With MS2, we obtain for a (001)-oriented C54-titanium disilicide surface (6.4 Å slab) (remark: doubtful: it includes the strain energy of another functional's geometry) a surface energy per unit area of 2.1 J m⁻².
Calculations on the (11-20) surface of YAuGe (P63mc) (6.6 Å film) with DFT-PBEsol yield a surface energy per unit area of 1.5 J m⁻².
Calculations on the (110) surface of HfSiO4 (F-43m) (5.8 Å film) with DFT-PBEsol yield a surface energy per unit area of 1.5 J m⁻².
Calculations on a (0001)-oriented ilmenite-type magnesium metatitanate surface (13.9 Å slab) with PBE+U (remark: doubtful: it includes the strain energy of another functional's geometry) yield a surface energy per unit area of 1.1 J m⁻².
With DFT-PBEsol, we obtain for a (10-10) slab of platinum vanadium silicide PtVSi (P63/mmc) (14.6 Å slab) a surface energy per unit area of 1.9 J m⁻².
Calculations on the (110) surface of NiCoAl (F-43m) (5.8 Å film) with MACE-MPA-0 (machine-learned potential) yield a surface energy per unit area of 1.4 J m⁻².
Calculations on a (110) slab of chromium telluride Cr3Te4 (C2/m) (3.7 Å slab) with DFT-PBE (remark: doubtful: it includes the strain energy of another functional's geometry) yield a surface energy per unit area of 0.4 J m⁻².
Calculations on a (100) slab of nickel thallium sulfide Ni2TlS2 (I4/mmm) (5.6 Å slab) with DFT (LDA) yield a surface energy per unit area of 0.7 J m⁻².
With DFT (r2SCAN), we obtain for a (010)-oriented Ti2CN surface (C2/m) (4.5 Å slab) a surface energy per unit area of 3.6 J m⁻².
Calculations on a (001)-oriented ε-FeSi-type nickel monosilicide surface (4.5 Å slab) with DFT-PBE yield a surface energy per unit area of 0.9 J m⁻².
Calculations on the (100) surface of BaSrBi (Imm2) (10.3 Å film) with PBE+D3 (remark: doubtful: it includes the strain energy of another functional's geometry) yield a surface energy per unit area of 0.5 J m⁻².
With DFT-PBEsol, we obtain for a (010)-oriented intermetallic In5Sn surface (C2/m) (3.4 Å slab) a surface energy per unit area of 0.5 J m⁻².